Simulation summary

a single Pt adatom on Cu(110) under 1.5% of biaxial tension by transition-state theory on RPBE with r2SCAN+rVV10's prefactor (remark: not checked against measurements) -> per-path rate constant for hopping in the direction with the second-lowest barrier at 25 °C 6.7e-17 s⁻¹, per-path rate constant for hopping in the direction with the second-lowest barrier at 100 °C 3.5e-11 s⁻¹, per-path rate constant for hopping in the direction with the second-lowest barrier at 250 °C 0.00012 s⁻¹, per-path rate constant for hopping in the direction with the second-lowest barrier at 400 °C 0.47 s⁻¹
isolated Sb adatom on the clean p(2×2) buckled-dimer Si(100) surface by transition-state theory on HSE06//r2SCAN+rVV10 with r2SCAN+rVV10's prefactor (remark: the same calculation in r2SCAN+rVV10 missed its lab check on barriers; the adatom is metastable, as it's lower once it enters or rearranges the surface; probably depends on the cell's size) -> per-path rate constant for hopping in the direction with the second-lowest barrier at 25 °C 8.5e-11 s⁻¹, per-path rate constant for hopping in the direction with the second-lowest barrier at 100 °C 2.4e-06 s⁻¹, per-path rate constant for hopping in the direction with the second-lowest barrier at 250 °C 0.29 s⁻¹, per-path rate constant for hopping in the direction with the second-lowest barrier at 400 °C 190 s⁻¹
a single Zn adatom on bare NiAl(110) by transition-state theory on RPBE with r2SCAN+rVV10's prefactor (remark: the same calculation in r2SCAN+rVV10 missed its lab check on barriers) -> per-path rate constant for hopping in the direction with the second-lowest barrier at 25 °C 960000 s⁻¹, per-path rate constant for hopping in the direction with the second-lowest barrier at 100 °C 1.9e+07 s⁻¹, per-path rate constant for hopping in the direction with the second-lowest barrier at 250 °C 5.8e+08 s⁻¹, per-path rate constant for hopping in the direction with the second-lowest barrier at 400 °C 3.8e+09 s⁻¹
isolated In atom on the clean (101) surface of anatase-phase TiO₂ by transition-state theory on r2SCAN+rVV10 (remark: this method missed its lab check on barriers; the search for paths was incomplete; a saddle lies slightly off the traced path) -> per-path rate constant for hopping in the direction with the second-lowest barrier at 25 °C 0.00032 s⁻¹, per-path rate constant for hopping in the direction with the second-lowest barrier at 100 °C 0.51 s⁻¹, per-path rate constant for hopping in the direction with the second-lowest barrier at 250 °C 2300 s⁻¹, per-path rate constant for hopping in the direction with the second-lowest barrier at 400 °C 240000 s⁻¹